DFT results

PdNiGeSi in P21/m by PET-OMat-S (machine-learned potential) (remark: without LO-TO splitting) => highest phonon wavenumber at q = 0 (without LO–TO splitting) 362 cm-1
InGaAl2O6 in R3, neutral missing gallium atom (VGa), supercell size: 40 atoms by DFT (PBEsol) => calculated widest band gap in the vicinity of the Fermi level 2.783 eV, calculated energy gap between occupied and unoccupied states 0.000 eV
SnGe2SeTe2 in P3m1 by DFT (PBE) => length of lattice vector a 4.230 Å, c 10.94 Å
BaGa3Au2 in P-3m1 by DFT (LDA) => cell volume per atom 21.2 Å³ per atom
WSeTe in P-6m2 by HSE06@PBE => calculated widest band gap in the vicinity of the Fermi level 1.076 eV, calculated energy gap between occupied and unoccupied states 1.076 eV
CuGaSSe in Cc, chlorine substituting for sulfur (ClS), in-plane biaxial strain of +0.75%, (001)-oriented ({001} in the tetragonal setting), 1 of 8 sites doped by vdW-DF-C09 (remark: doubtful: it includes the strain energy of another functional's geometry) => substitutional energy 1.22 eV
Pt2Si3 in P63/mmc by DFT (PBE) => DOS within ~0.4 eV of E_F 0.295 states/eV per atom
TaWMo2 in Fm-3m by DFT (PBEsol) => length of lattice vector a 6.336 Å